First-principles data

r²SCAN + SOC gives Mn5GaS8 (F-43m) a spin magnetisation of 0.53 T.
r²SCAN + SOC predicts that CuZnRuO4 (Imma, No. 74) has a spin magnetisation of 0.30 T.
r²SCAN + SOC gives TaFe2B2 (I4/mmm, No. 139) a spin magnetisation of 1.00 T.
When CuCr2Te4 (Fd-3m) is measured, the saturation moment per atom is 0.704 μB (normal spinel). r²SCAN + SOC predicts that CuCr2Te4 (Fd-3m) has a spin magnetisation of 0.37 T.
r²SCAN + SOC predicts that ZrNbFe4 (F-43m) has a spin magnetisation of 1.03 T.
r²SCAN + SOC predicts that Fe5Ni5Cu2 (C2/m, No. 12) has a spin magnetisation of 1.55 T.
Measurements on MnNiSi (Pnma) find a saturation moment per atom of 0.837 μB (orthorhombic Co2P type, powder, Faraday method). r²SCAN + SOC gives orthorhombic MnNiSi a spin magnetisation of 0.99 T.
r²SCAN + SOC predicts that Ti3Sn (Pm-3m, No. 221) has a spin magnetisation of 0.63 T.